DFT results

With r2SCAN+rVV10, we obtain for monoclinic Al2AsCs2RbSe3 (P2_1/m) a formation energy per atom of -1.20 eV/atom.
With rev-vdW-DF2, we obtain for monoclinic F4Ga8O12Pb (C2/m) a formation energy per atom of -1.94 eV/atom.
With HSE06+D3, we obtain for triclinic Cs8PbSn3Te12 (P1) a formation energy per atom of -0.78 eV/atom.
Calculations on K3Al2F9 (P63/m) with r2SCAN+rVV10 yield a formation energy per atom of -3.56 eV/atom.
Calculations on dehydroxylated pyrophyllite (Al2O11Si4) with r2SCAN+U+rVV10 yield a formation energy per atom of -3.13 eV/atom.
With r2SCAN meta-GGA, we obtain for Li2Cu2Mg2PH4Cl9 (P1) a formation energy per atom of -1.25 eV/atom.
With HSE06 hybrid DFT, we obtain for LiAgGaAlO4 (Pc) a formation energy per atom of -2.01 eV/atom.
With r2SCAN meta-GGA, we obtain for CoZn (P4/mmm) a formation energy per atom of 0.01 eV/atom.